{"formula": "Mg₃ScY₄", "sg": "No. 123", "xc": "r2SCAN", "mean Bader basin volume (Y) [Å³]": 24.8, "mean Bader basin volume (Sc) [Å³]": 33.3, "mean Bader basin volume (Mg) [Å³]": 30.9}
{"formula": "FNSi₂Sr₆", "sg": "No. 225", "xc": "r²SCAN+SOC", "valence split off energy [eV]": 0.025, "valence spin splitting [meV]": 0.00, "valence spin splitting coefficient α [eV Å]": 0.00, "conduction spin splitting [meV]": 0.00, "conduction spin splitting coefficient α [eV Å]": 0.00}
{"formula": "CrGaNb₆", "sg": "No. 200", "xc": "r2SCAN", "remark": "metallic, and in good metals electrons carry most of the heat", "bulk over shear modulus": 1.98, "longitudinal sound speed [km/s]": 5.85, "transverse sound speed [km/s]": 3.21, "mean sound speed [km/s]": 3.58, "Debye temperature [K]": 413, "minimum lattice thermal conductivity [W/(m K)]": 1.0}
{"formula": "C₂In₂Ta₃Ti", "sg": "No. 156", "xc": "r2SCAN", "nearest neighbours (Ti–C) [Å]": 2.12, "nearest neighbours (Ta–C) [Å]": 2.18, "nearest neighbours (Ti–In) [Å]": 3.00, "nearest neighbours (Ta–In) [Å]": 3.02}